At the r²SCAN+rVV10 level, a top Mg atom (originally bonded to 5 Cl) carrying 1 H (the surface has 1 Cl fewer) on MgCl2 (10-14) (cell area 1.56 nm²) shows a Bader charge of the Mg atom of 1.72 e, an outward displacement of the Mg atom of -0.04 Å, a shortest magnesium–surface bond length of 2.39 Å and a number of remaining Mg–surface bonds of 4. At the r²SCAN+rVV10 level, a top Mg atom (originally bonded to 5 O) carrying 2 CH3COO (the surface has 2 H on its O atoms) on clean (100) surface of MgO (cell area 1.41 nm²) (remark: a state may be metastable) shows a Bader charge of the Mg atom of 1.75 e, a net Bader charge of all ligands of -1.78 e, an outward displacement of the Mg atom of 1.07 Å, a shortest magnesium–surface bond length of 1.98 Å and a number of remaining Mg–surface bonds of 2.